Computed values

Formula & Symmetry & Case & Functional & Result \\
\hline
Zn6Ag6Y & #71 & - & DFT (r2SCAN) & volume 16.6 Å³/atom \\
Be13Cu2Te14 & #6 & - & DFT (r2SCAN) & density 5.20 g/cm³; energy above competing phases 28 meV/atom; cohesive energy 3.46 eV/atom \\
AlZr4N2 & #63 & - & phonons alone in r²SCAN, at 300 K & mean free path of electrons at 300 K 5.5 nm; phonon-limited resistivity at 300 K 41.13 μΩ cm \\
TiBiF7 & #4 & - & DFT (r2SCAN) & bulk modulus 33 GPa \\
IrOs11Si12 & #1 & - & DFT (r2SCAN) & bulk modulus 210 GPa \\
Sr2BaGeN2 & #127 & - & a learned potential, on a structure that the potential relaxed and DFT didn't & volume by a learned potential, on a structure that it relaxed and DFT didn't 22.93 Å³ per atom; formation energy by a learned potential, on a structure that it relaxed and DFT didn't -0.635 eV per atom; energy above rivals by a learned potential, on a structure that it relaxed and DFT didn't 70 meV per atom \\
Li2Ti2NbPd2AuCdAl2 & Imm2 & - & B3LYP & formation energy -0.49 eV/atom \\
CrMg4S5 & #9 & - & DFT (r2SCAN) & volume 17.3 Å³/atom \\
Be4GeTe5 & P3m1 & temperature: 300 & r²SCAN+rVV10 & lattice thermal conductivity in its best direction at 300 K by the Boltzmann equation in r2SCAN 16.10 W/(m K); mean lattice thermal conductivity with one isotope of each element at 300 K by the Boltzmann equation in r2SCAN 13.87 W/(m K); share of the heat-carrying phonons' scattering that is by four-phonon collisions at 300 K by the Boltzmann equation in r2SCAN 12.8 %; free path beyond which half of the heat is carried at 300 K by the Boltzmann equation in r2SCAN 49.1 nm; lattice thermal conductivity along a at 300 K by the Boltzmann equation in r2SCAN 16.10 W/(m K); lattice thermal conductivity along b at 300 K by the Boltzmann equation in r2SCAN 16.10 W/(m K) \\
Nb5TiGeSb & #25 & - & DFT (r2SCAN) & bulk modulus 170 GPa \\
NiIn2O4 & P4122 & - & r²SCAN+U & density 6.73 g/cm³; energy above competing phases 39 meV/atom \\
Hf6ON2 & #162 & (11-21)-oriented surface & DFT (r2SCAN) & work function 3.85 eV \\